Compound; Symmetry; System; Method; Result
CeY2Cd9; Immm; -; PBEsol; total magnetic moment per atom 0.08 μB per atom
In2B2As3Sb; Cm; (010) surface, 7.4 Å film; PBEsol; IP 4.65 eV
Cu3Sn; I4/mmm; neutral C interstitial, 32-atom cell, Sn-rich; PBEsol; E_form 3.13 eV
Sr₃Au₂Sn intermetallic; P4/mmm; (110) slab, 8.0 Å thick film; HSE06; electron work function 2.71 eV